{"formula": "Ba2Ag4Zn3In", "sg": "P-4m2", "xc": "r2SCAN meta-GGA", "bare conduction-electron plasma energy Ep [eV]": 4.13, "lowest principal unscreened plasma frequency [eV]": 3.47, "lowest volume plasmon energy Ep [eV]": 8.29, "plasmonic FOM (−Re ε/Im ε) at 633 nm": 0.78, "percentage of solar radiation absorbed by an opaque slab [%]": 27, "daylight transmittance of a 10 nm film [%]": 31}
{"formula": "Ca5Ag3", "sg": "I4/mcm", "xc": "r2SCAN meta-GGA", "bare conduction-electron plasma energy Ep [eV]": 3.31, "lowest principal unscreened plasma frequency [eV]": 3.17, "lowest volume plasmon energy Ep [eV]": 4.17, "extent of the optically clear region above the plasmon energy [eV]": 0.00, "plasmonic FOM (−Re ε/Im ε) at 633 nm": 1.8, "percentage of solar radiation absorbed by an opaque slab [%]": 25}